Computed values

Formula  Case  Functional  Remark  a_iso(¹¹⁵In) [MHz]  Principal value of A(¹¹⁵In) with the smallest magnitude [MHz]  Second-strongest principal hyperfine coupling to the indium-115 nucleus [MHz]  Principal value of A(¹¹⁵In) with the largest magnitude [MHz]
underdense amorphous InGaZnO4 of density 5.24 g/cm³  In atom (neighbours O at 2.13, 2.13, 2.14, 2.15, 2.34 and 2.35 Å; nearest metal Zn at 2.97 Å; 4.88 Å from the defect) at an O vacancy (charge +1; the missing O was bonded to 2 Ga and 1 Zn; nearest metals Ga at 1.8 Å, Zn at 2.1 Å, Ga at 2.5 Å, In at 3.4 Å and In at 3.7 Å)  HSE06 on r²SCAN geometries  not checked against measurements; a learned potential made the glass; this method's Ga and In couplings were 30 to 70% too small in two measured radicals; the isotropic part lacks core polarization; this form is never the stable one in HSE06  48.8  47.3  47.5  51.8